First-principles data

At the transition-state theory on HSE06-D3(BJ)//r2SCAN+rVV10 level, the reaction O-H* + HfCl4 → O-HfCl3* + HCl at a full inhibitor layer of CF3COOH (bound by CF3COOH + OH* → C2O2F3* + H2O; 3.4 per nm²), less one molecule per cell, on amorphous SiO2 with 4.1 OH/nm² (in-plane cell area 1.45 nm², pressure of the gas 10 Pa) (remark: not checked against measurements; one patch of a glass that a learned potential made; the slab has a lower form; with estimated vibrations) shows a log10(net TOF / s⁻¹) at 150 °C, without competing reactions of 3.5, a log10(net TOF / s⁻¹) at 250 °C, without competing reactions of 2.7 and a log10(net TOF / s⁻¹) at 350 °C, without competing reactions of 2.2.